According to HSE06, P on Si's site next to a vacancy of Zr in ZrSiO4 (space group I41/amd) (charge 0, spin 1/2, about C1 symmetry, nucleus: Si with 4 O at 1.63 Å, 3.46 Å from the atom with the most spin) (remark: this charge is never the stable one; the isotropic part lacks core polarization) has a Fermi-contact hyperfine coupling a for silicon-29 of 1.08 MHz and an A_dip(²⁹Si) (A∥ = A_iso + 2A_dip) of -0.38 MHz.
According to DD-PBE0 on HSE06 geometries, a complex of the C self-interstitial and a substitutional vanadium impurity at the Si site in 4H-CSi (4H polytype, charge +2, spin 1/2, on the quasi-cubic site of Si, about Cs symmetry, nucleus: Si with 4 C at 1.87 to 1.90 Å, 4.09 Å from the atom with the most spin, mean of 2 alike) (remark: the isotropic part lacks core polarization) has a Fermi-contact hyperfine coupling a for silicon-29 of -12.2 MHz and an A_dip(²⁹Si) (A∥ = A_iso + 2A_dip) of -2.38 MHz.
At the r²SCAN on HSE06 geometries level, a complex of an interstitial Li atom and a lattice vacancy in diamond cubic Si (charge +1, spin 1, about C3v symmetry, nucleus: Si with 4 Si at 2.36 to 2.37 Å, 3.69 Å from the atom with the most spin, mean of 3 alike) (remark: the isotropic part lacks core polarization) shows a Fermi-contact hyperfine coupling a for silicon-29 of -12.2 MHz and an A_dip(²⁹Si) (A∥ = A_iso + 2A_dip) of -2.54 MHz.
According to PBEsol on HSE06 geometries, a substitutional Co impurity at the Si site in zinc-blende GeSi (an ordered alloy, charge -1, spin 1, about Cs symmetry, nucleus: Si with 4 Ge at 2.39 to 2.41 Å, 3.93 Å from the atom with the most spin, mean of 4 alike) (remark: the isotropic part lacks core polarization) has a Fermi-contact hyperfine coupling a for silicon-29 of -10.0 MHz and an A_dip(²⁹Si) (A∥ = A_iso + 2A_dip) of -1.41 MHz.
At the HSE06 level, a substitutional Sb impurity at the Hf site in tetragonal HfO4Si (space group I4_1/amd, no. 141) (charge -2, spin 1/2, about D2d symmetry, nucleus: Si with 4 O at 1.61 to 1.65 Å, 3.03 Å from the atom with the most spin, mean of 2 alike) (remark: this charge is never the stable one; the isotropic part lacks core polarization) shows a Fermi-contact hyperfine coupling a for silicon-29 of 4.32 MHz and an A_dip(²⁹Si) (A∥ = A_iso + 2A_dip) of -0.17 MHz.
According to HSE06, a substitutional vanadium impurity at the Si site in beta-N4Si3 (charge -1, spin 1, about Cs symmetry, nucleus: Si with 4 N at 1.67 to 1.75 Å, 3.07 Å from the atom with the most spin, mean of 2 alike) (remark: the isotropic part lacks core polarization) has a Fermi-contact hyperfine coupling a for silicon-29 of -8.71 MHz and an A_dip(²⁹Si) (A∥ = A_iso + 2A_dip) of -0.56 MHz.
At the PBEsol on HSE06 geometries level, Mn on Si's site in Si2N2O (space group Cmc21) (charge 0, spin 3/2, about C1 symmetry, nucleus: Si with 1 O at 1.62 Å and 3 N at 1.70 to 1.73 Å, 3.02 Å from the atom with the most spin) (remark: the isotropic part lacks core polarization) shows a Fermi-contact hyperfine coupling a for silicon-29 of -8.12 MHz and an A_dip(²⁹Si) (A∥ = A_iso + 2A_dip) of -0.78 MHz.
At the r²SCAN on HSE06 geometries level, a complex of a substitutional Si impurity at the B site and a substitutional Si impurity at the B site in hexagonal BN (at the measured lattice, charge +1, spin 1/2, about C1 symmetry, nucleus: Si with 3 N at 1.69 to 1.71 Å, part of the defect and with the most spin) (remark: the isotropic part lacks core polarization) shows a Fermi-contact hyperfine coupling a for silicon-29 of -895 MHz and an A_dip(²⁹Si) (A∥ = A_iso + 2A_dip) of -61.2 MHz.
According to DD-PBE0 on HSE06 geometries, Zr on Si's site next to interstitial O in α-quartz SiO2 (space group P3221) (charge +1, spin 1/2, about C1 symmetry, nucleus: Si with 4 O at 1.60 to 1.63 Å, 4.16 Å from the atom with the most spin) (remark: the isotropic part lacks core polarization) has a Fermi-contact hyperfine coupling a for silicon-29 of 0.09 MHz and an A_dip(²⁹Si) (A∥ = A_iso + 2A_dip) of -0.21 MHz.
At the PBEsol on HSE06 geometries level, a complex of a substitutional Si impurity at the Ga site and a substitutional O impurity at the P site in zinc-blende GaP (space group F-43m, no. 216) (charge +1, spin 1/2, about Cs symmetry, nucleus: Si with 1 O at 1.64 Å and 3 P at 2.27 to 2.34 Å, part of the defect, 3.9 Å from the atom with the most spin) (remark: this charge is never the stable one; the isotropic part lacks core polarization) shows a Fermi-contact hyperfine coupling a for silicon-29 of -15.6 MHz and an A_dip(²⁹Si) (A∥ = A_iso + 2A_dip) of -2.59 MHz.